orthorhombic ordered Sr0.5Ca0.5 [Pmma]; GGA-PBEsol; mass density 2.292 g/cm^3; ⟨dNN⟩ 3.969 Å; mean interatomic distance between strontium and its 12 nearest neighbouring atoms 4.034 Å; mean interatomic distance between calcium and its 12 nearest neighbouring atoms 4.025 Å
cubic ordered CdSe0.25S0.75 [P-43m]; GGA-PBEsol; mass density 5.060 g/cm^3; ⟨dNN⟩ 2.544 Å; unit-cell parameter a 5.897 Å; mean interatomic distance between sulfur and its 4 nearest neighbouring atoms 2.533 Å; mean interatomic distance between selenium and its 4 nearest neighbouring atoms 2.615 Å
orthorhombic PdTeS [Pca2_1]; GGA-PBEsol; mass density 6.900 g/cm^3; ⟨dNN⟩ 2.405 Å; unit-cell parameter a 7.175 Å; length of lattice vector b 5.994 Å; c-axis length 5.956 Å; mean interatomic distance between tellurium and its 3 nearest neighbouring atoms 2.559 Å
L12 PdAu3 [Pm-3m]; GGA-PBE; mass density 16.60 g/cm^3; ⟨dNN⟩ 2.911 Å; unit-cell parameter a 4.116 Å; mean interatomic distance between palladium and its 12 nearest neighbouring atoms 2.911 Å; mean interatomic distance between gold and its 12 nearest neighbouring atoms 2.911 Å
monoclinic Hf2PbSi3N8 [C2]; GGA-PBEsol; mass density 7.622 g/cm^3; ⟨dNN⟩ 1.807 Å; unit-cell parameter a 9.122 Å; length of lattice vector b 7.629 Å; c-axis length 6.467 Å; conventional unit cell angle β 132.6 degrees
monoclinic In2Ga4P3As3 [Cm]; GGA-PBEsol; mass density 4.963 g/cm^3; ⟨dNN⟩ 2.424 Å; unit-cell parameter a 14.97 Å; length of lattice vector b 4.004 Å; c-axis length 9.583 Å; conventional unit cell angle β 105.7 degrees
monoclinic Ta3Nb3AsP5 [Cm]; r²SCAN; mass density 9.033 g/cm^3; ⟨dNN⟩ 2.538 Å; unit-cell parameter a 11.95 Å; length of lattice vector b 3.338 Å; c-axis length 10.09 Å; conventional unit cell angle β 106.3 degrees
tetragonal BaPbZrNbO6 [I4/mmm]; GGA-PBEsol; mass density 7.467 g/cm^3; ⟨dNN⟩ 2.200 Å; unit-cell parameter a 5.816 Å; c-axis length 16.43 Å; mean interatomic distance between niobium and its 6 nearest neighbouring atoms 2.017 Å; mean interatomic distance between zirconium and its 6 nearest neighbouring atoms 2.094 Å